First-principles data

With r2SCAN, we obtain for Hf₂SrBaO₆ in P4/mmm (+1% uniaxial deformation along [110]) a m$_{e}$* of 0.49 m_e.